DFT results

Calculations on intermetallic Mg3Rh2NiIn3 (P-62m) with SevenNet-l3i5 (machine-learned potential) yield an enthalpy of formation of -0.34 eV atom⁻¹.
Calculations on Ir substituting for Co in UCoGa5 (P4/mmm) (1 in 4) with HSE06 yield an electronic density of states near the Fermi level (within about 0.4 eV) of 0.400 states/eV per atom.